Simulation summary

Formula	Symmetry	Case	Method	Remark	Result
Ge1 Sc1	Cmcm, No. 63	DFT-r2SCAN optimised structure, c<sub>0</sub> < a<sub>0</sub> < b<sub>0</sub>	LAK	-	Sharvin conductance per unit area through the (111) plane 0.565 ×10¹⁵ S/m²
CHNH<sub>2</sub>(a) → CHNH(a) + H(a) on the Mo(110) facet	-	-	rev-vdW-DF2	not checked against measurements	reaction energy for separately adsorbed reactants and products -1.14 eV
Ga1 In1 O4 Zn1	R3m, No. 160	vacant O lattice site, ordered structure, O site coordinated by 1 Ga and 3 In, neutral charge state, defect concentration 1×10²⁰ cm⁻³, 300 K, RTA	HSE06 (partly with r2SCAN force constants) + T-matrix and Boltzmann transport	the same calculation in r2SCAN missed its lab check; the real, disordered material conducts heat much less well; a lower structure may have been missed; this charge state may not be the stable one	phonon frequency at 50% cumulative lattice thermal conductivity 1.3 THz; cutoff phonon mean free path for 50% accumulation of κ<sub>lat</sub> 210 nm
polar o-ZrO<sub>2</sub> co-doped with cation-site Al (3.12%) and anion-site F (1.56%)	-	unstressed, disorder represented by a single Zr<sub>31</sub>AlO<sub>63</sub>F quasirandom cell	r2SCAN+rVV10	-	mean net Bader charge of Al 2.60 e; mean net Bader charge of Zr 2.69 e; mean net Bader charge of O -1.35 e; mean net Bader charge of F -0.88 e
clean monoclinic ZrO<sub>2</sub>(-111) substrate after XeF<sub>2</sub> adsorption	-	coverage 0.75 per nm², reacted: split into Xe (on Zr) and 2 × F (on Zr), 2 Xe-F bonds opened	HSE06-D3//r2SCAN+rVV10	not checked against measurements; other products may be lower	energy of reactive adsorption from the gas phase, negative for exothermic adsorption -2.95 eV
Se + Pt system (two neutral atoms in free space)	-	lowest-energy electronic solution found, head-on encounter, energy as E<sub>CM</sub>	scalar-relativistic LDA	not checked against measurements; lacks spin-orbit coupling, which matters here	minimum internuclear distance at a collision energy of 1 eV 1.686 angstrom; minimum internuclear distance at a collision energy of 3 eV 1.643 angstrom; minimum internuclear distance at a collision energy of 10 eV 1.536 angstrom; minimum internuclear distance at a collision energy of 30 eV 1.374 angstrom; minimum internuclear distance at a collision energy of 100 eV 1.147 angstrom
the gas-phase ion-pair formation e⁻ + MoSF → MoF⁺ + S⁻ + e⁻	-	-	ωB97M-V//ωB97X-D3(BJ)	not checked against measurements; unsure, as CCSD(T) disagrees	thermochemical threshold at 0 K 10.18 eV
gaseous ZrCl4(OH2)	-	name: aquatetrachlorozirconium	ωB97M-V without VV10//ωB97X-D3(BJ)	not checked against measurements	orientationally averaged static electronic polarizability 15.7 Å^3
monoclinic HfO2	P21/c	F on O's site next to a vacancy of O, charge 0, spin 1/2, on the O site with 4 Hf at a mean 2.20 Å and the O site with 3 Hf at a mean 2.08 Å, about C1 symmetry, nucleus: Hf with 5 O at 2.09 to 2.22 Å and 1 F at 2.21 Å, with the most spin	PBEsol on HSE06 geometries	-	Voronoi atomic spin population ρ 0.290 electrons
C49-TiSi<sub>2</sub>(021) slab (bulk axes a < c < b) with a layer of H adatoms on its Si-terminated surface	-	supercell area of 1.36 nm²	RPBE//rev-vdW-DF2	not checked against measurements	E<sub>f</sub> per adsorbate at 0.7 nm⁻² (average, referenced to H<sub>2</sub>(g)) -0.28 eV; E<sub>f</sub> per adsorbate at 2.2 nm⁻² (average, referenced to H<sub>2</sub>(g)) -0.26 eV; E<sub>f</sub> per adsorbate at 3.7 nm⁻² (average, referenced to H<sub>2</sub>(g)) -0.23 eV; E<sub>f</sub> per adsorbate at 11.1 nm⁻² (average, referenced to H<sub>2</sub>(g)) -0.11 eV; E<sub>f</sub> per adsorbate at 13.3 nm⁻² (average, referenced to H<sub>2</sub>(g)) -0.10 eV; E<sub>f</sub> per adsorbate at 14.7 nm⁻² (average, referenced to H<sub>2</sub>(g)) -0.09 eV
planar-constrained hexagonal h-AlN with 8.33% of the cations replaced by La	-	wz (0001) in-plane lattice, ε<sub>∥</sub> = +2%, 1 SQS, Al<sub>44</sub>La<sub>4</sub>N<sub>48</sub>	r2SCAN+rVV10	not checked against measurements	energy above the wurtzite film 322.9 meV per formula unit
aqueous conversion of [Bi(C2H3N3)(H2O)7]³⁺ (square antiprismatic, singlet, ligand bound by 1 ring N, protonated at ring N) to [Bi(C2H3N3)(H2O)8]³⁺ (capped square antiprismatic, singlet, ligand bound by 1 ring N, protonated at ring N)	-	balanced by liquid water; ligand, in any protonation state: 1,2,4-triazole	ωB97M-V/SMD//B3LYP-D4 with no outer waters	not checked against measurements	ΔG° at 25 °C 14.3 kJ mol⁻¹
polar orthorhombic HfO<sub>2</sub> (space group 29) with cation-site Dy at 6.25% and compensating O vacancies on 1.56% of the O sublattice	-	no applied stress, random alloy modelled by one Hf<sub>30</sub>Dy<sub>2</sub>O<sub>63</sub> SQS, single-domain, axis convention: 1 the longest axis, 3 parallel to P on the fluorite-referenced branch	HSE06	not checked against measurements	piezoelectric strain constant d<sub>33</sub> -1.6 pm/V; piezoelectric strain constant d<sub>31</sub> -3.5 pm/V; piezoelectric strain constant d<sub>32</sub> -1.7 pm/V; piezoelectric strain constant d<sub>15</sub> -3.5 pm/V; piezoelectric strain constant d<sub>24</sub> 5.5 pm/V; effective thin-film piezoelectric constant d33,f, clamped in plane, along c -3.10 pm/V
ZrNi2Si2	I4/mmm	r2SCAN structure	LAK + Boltzmann transport with a constant mean free path	not checked against measurements	orbital contribution to the transverse MR ratio (3-axis avg., B·λ = 100 T·nm) 0.75 %; orbital contribution to the transverse MR ratio (3-axis avg., B·λ = 1000 T·nm) 25 %; ordinary (orbital) longitudinal magnetoresistance averaged over three axes at a field–mean-free-path product of 100 T nm 0.37 %; ordinary (orbital) longitudinal magnetoresistance averaged over three axes at a field–mean-free-path product of 1000 T nm 16 %
the reaction Ir(MeCp)(chd)* → Ir(cyclo[CH2CHCHCHCHCH])(MeCp)* + H* on Ir(111) precovered with 7.4 O per nm²	-	1.61 nm² cell, chd: 1,3-cyclohexadiene	RPBE//rev-vdW-DF2	-	difference in gas-referenced transition-state energy between the covered and clean surfaces (covered − clean) 0.11 eV
zinc blende InP	F-43m, No. 216	In vacancy (VIn), N↑ − N↓ equivalent to 1 μB at q = -2 and 0 μB at q = -3	HISS	this method missed its lab check	(-3/-2) triple acceptor level above the valence band 1.23 eV; (-3/-2) triple acceptor level below the conduction band 0.50 eV
(101) face of alpha-cristobalite (SiO<sub>2</sub>) bearing 4.9 fluorine atoms per square nanometer	-	C atom (bonded to H, N and C; one of 2 alike) of intact adsorbed pyridine, coverage = 0.61/nm2	r2SCAN+rVV10	-	C–H bond length 1.08 angstrom; C–N bond length 1.34 angstrom; bond length d(C-C) 1.38 angstrom; vertical distance above the highest heavy atom of the adsorbate-free surface 1.1 angstrom
gas-phase dissociative ionization e⁻ + NiMe → Ni⁺ + CH3 + 2 e⁻	-	-	ωB97M-V//ωB97X-D3(BJ)	not checked against measurements; the double hybrid and the other functionals disagree	thermochemical threshold at 0 K 10.13 eV
GaAl7N8	Cm	interstitial H, an ordered alloy, with the pure elements as reservoirs	HSE06	a lower state may be missing; not checked against measurements	formation energy for E<sub>F</sub> in the middle of the band gap 1.54 eV; favoured charge state with the Fermi energy at the middle of the band gap 1 e; E<sub>form</sub> at the VBM (q = +1) -1.08 eV; E<sub>form</sub> at the VBM (q = -1) 5.21 eV
C	Fd-3m	in uniaxial strain normal to (111), lateral lattice held	r2SCAN	-	lowest phonon frequency at 12% tensile strain (small-supercell wavevectors, translational modes excluded, negative if imaginary) 14.08 THz
dimerized Si(100) (2×1) fully covered by OH/H pairs, one per dimer, with the OH groups in line along one side of the row	-	C atom (in C2HF3O2; bonded to 3 F and C) of reacted CF3COOH (inserted into a surface Si-Si bond), coverage = 0.85/nm2	PBEsol ΔSCF on r2SCAN+rVV10 geometries	other products may be lower; less sure, as electrons probably drifted into a level that the hole pulls down	C 1s core ionization energy (relative to the vacuum level of the surface with no adsorbate, calibrated using one experimental peak) 296.42 eV
polar orthorhombic (Pca21) HfO2 with Ti on 9.38% of the cation sites	-	stress-free, one quasi-random Hf29Ti3O64 cell, lowest unconstrained path found for polarization reversal in 32 formula units	PBEsol	not checked against measurements; the saddle is unconfirmed	ΔE<sub>sw</sub> (switching barrier) 54.3 meV per formula unit
wurtzite GaN doped with Be on 12.5% of cation sites and charge-compensated by vacancies on 4.17% of the N sites	-	zero stress, single Ga<sub>42</sub>Be<sub>6</sub>N<sub>46</sub> SQS, homogeneous polarization switching via the nonpolar h-BN-like phase	PBEsol	the same calculation in r2SCAN+rVV10 missed its lab check; real films switch at far lower fields	intrinsic coercive field from the maximum slope of the switching path, forward 41.7 MV/cm; intrinsic coercive field from the maximum slope of the switching path, backward 38.6 MV/cm
SiH2(NHtBu)2 adsorbed on bare rutile SnO2(110)	-	non-dissociative adsorption, θ = 0.58 nm⁻²	ωB97M-V//r2SCAN+rVV10	not checked against measurements; depends on the slab's thickness; at best metastable, as a reacted form is lower in r2SCAN+rVV10	adsorption energy E<sub>ads</sub> (negative = exothermic) -2.69 eV
protonolysis reaction CuI(g) + N<sub>2</sub>H<sub>4</sub>(g) → Cu(NH<sub>2</sub>NH)(g) + HI(g)	-	-	collision-limit rate theory on ωB97M-V//ωB97X-D3(BJ)	this method missed its lab check on rates; no saddle was found, and the real rate may be far lower; the pair may be trapped as a complex	decadic logarithm of an upper limit on the probability that a collision results in reaction at 100 °C in the high-pressure limit -26.4; decadic logarithm of an upper limit on the probability that a collision results in reaction at 200 °C in the high-pressure limit -20.7; decadic logarithm of an upper limit on the probability that a collision results in reaction at 300 °C in the high-pressure limit -17.1; decadic logarithm of an upper limit on the probability that a collision results in reaction at 400 °C in the high-pressure limit -14.5
amorphous Ga-Zn oxide (Ga:Zn = 1:5)	-	O atom (bonded to 2 Ga and 1 Zn; 2.53 Å from the defect) at an O vacancy (charge +2; the missing O was bonded to 1 Ga and 3 Zn; nearest metals Zn at 2.3 Å, Zn at 2.4 Å, Ga at 2.7 Å, Zn at 2.7 Å and Zn at 3.2 Å)	r2SCAN	such values missed their lab check; a learned potential made the glass	¹⁷O C_Q 4.15 MHz; η<sub>Q</sub> 0.54
wurtzite-structure GaN containing 8.33 at.% zinc and 8.33 at.% tin relative to total cations	-	σ = 0, monodomain, single SQS configuration, Ga<sub>40</sub>Zn<sub>4</sub>Sn<sub>4</sub>N<sub>48</sub>	LDA	not checked against measurements	33 component of the piezoelectric stress tensor e 0.95 C m⁻²; 31 component of the piezoelectric stress tensor e -0.51 C m⁻²; 15 component of the piezoelectric stress tensor e -0.35 C m⁻²; e31,f piezoelectric coefficient of a substrate-clamped film -0.77 C m⁻²
bare anatase TiO2(001)	-	surface O atom (bonded to 3 Ti; 2.5 Å below the surface's top heavy atom; one of 9 alike)	r2SCAN+rVV10	the real surface's full reconstruction is left out	length of the shortest oxygen–titanium bond 1.92 angstrom; d<sub>max</sub>(O–Ti) 1.93 angstrom
OH/H-terminated Si<sub>0.5</sub>Ge<sub>0.5</sub>(100) (OH on Si and H on Ge of each dimer, alternating sides along the row)	-	C atom (in C5H8O2; bonded to H and 2 C) of reacted acetylacetone (enol) (inserted into a surface Ge-Si bond), coverage = 0.82/nm2	PBEsol ΔSCF on r2SCAN+rVV10 geometries	one random arrangement of the alloy; other products may be lower	C 1s core ionization energy (relative to the vacuum level of the surface with no adsorbate, calibrated using one experimental peak) 288.62 eV
the gas-phase reaction GeH3Me → GeH2 + CH4	-	-	PBE0-D3(BJ)	the same calculation in ωB97M-V missed its lab check	Δ‡H at 298 K (one step) 243.6 kJ mol⁻¹; Δ‡S (one step, 298 K, 1 bar) 15 J/(mol K)
(10-14) facet of MgCl<sub>2</sub>	-	ligand transfer Cl* + Sn(acac)2 → acac* + SnCl(acac), which hands acac to a top Mg atom (originally bonded to 5 Cl), 1.56 nm² supercell	r2SCAN+rVV10	-	new oxygen–magnesium bond length in the product 1.97 angstrom
3-atom Co cluster on TiN(111) capped by 1 ML O occupying the N sites of the following layer	-	energetically best mounded or standing shape	r2SCAN+rVV10	an idealized termination	min. d(Co–Co), intracluster 2.28 angstrom; shortest adsorbate–O(surface) distance 2.03 angstrom; Σq_Bader over the cluster atoms 1.54 e; cluster-projected net spin moment, Hirshfeld scheme 6.8 Bohr magnetons; adhesion energy relative to the free cluster frozen in its supported geometry (positive = bound) 4.15 eV